DFT results

monoclinic Sr<sub>2</sub>Ir<sub>2</sub>Al<sub>7</sub>Cd (P2/m, No. 10) / PET-MAD-S 1.6 (machine-learned potential) / formation energy per atom -0.53 eV atom⁻¹
C4H8N10O8 (P-1), at 3 GPa / DD-RSH-CAM / computed direct band gap 5.364 eV
rhombohedral Mg<sub>3</sub>CdZn<sub>3</sub>O<sub>7</sub> (R3m, No. 160) / r²SCAN / formation energy per atom -2.09 eV atom⁻¹
tetragonal LiBSe<sub>2</sub> (I-42d, No. 122) / SevenNet-l3i5 (machine-learned potential) / Hill shear modulus 22.50 GPa / E<sub>VRH</sub> 57.59 GPa / elastic stiffness coefficient c<sub>11</sub> 83.06 GPa / elastic stiffness coefficient c<sub>12</sub> 27.87 GPa / elastic stiffness coefficient c<sub>13</sub> 33.02 GPa / elastic stiffness coefficient c<sub>33</sub> 49.02 GPa